Calculated properties

GGA-PBE run on Cl4H8LiNa3O4 [C2/m] finished: mean bond length at the Li site for 2-fold coordination = 2.032 Å, mean bond length at the Na site for 2-fold coordination = 2.391 Å